Simulation summary

crystal & symmetry & theory & shear modulus [GPa] & Young's modulus [GPa] & lateral contraction ratio ν & density [g/cc] & B [GPa] & universal anisotropy \\
\hline
orthorhombic Al$_{3}$CoY & No. 62 & DFT-r2SCAN & 63.4 & 157 & 0.24 & 4.39 & 101 & 0.31 \\
monoclinic Sc$_{5}$SbSe$_{5}$ & No. 12 & DFT-r2SCAN & 45.8 & 113 & 0.23 & 4.87 & 68.8 & 0.56 \\
rhombohedral GaNi$_{3}$Mg$_{2}$ & No. 166 & DFT-r2SCAN & 70.4 & 178 & 0.26 & 6.02 & 126 & 0.25 \\
triclinic La$_{2}$Sb$_{2}$O$_{7}$ & No. 1 & DFT-r2SCAN & 55.7 & 141 & 0.26 & 6.33 & 97.7 & 0.26 \\
monoclinic Ba$_{2}$CuP$_{2}$O$_{8}$ & No. 12 & DFT-r2SCAN & 27.0 & 71.5 & 0.32 & 4.21 & 65.7 & 1.6 \\
hexagonal ordered W$_{0.25}$Mo$_{0.75}$Te$_{0.5}$S$_{1.5}$ & No. 187 & r²SCAN+rVV10 & 35.7 & 87.9 & 0.23 & 6.45 & 40.2 & 4.4 \\
hexagonal In$_{3}$Pd$_{2}$RhMg$_{3}$ & No. 189 & DFT-r2SCAN & 28.7 & 77.6 & 0.35 & 7.32 & 80.6 & 1.2 \\
orthorhombic AlV$_{5}$C$_{2}$ & No. 71 & DFT-r2SCAN & 106 & 274 & 0.30 & 5.55 & 223 & 0.42 \\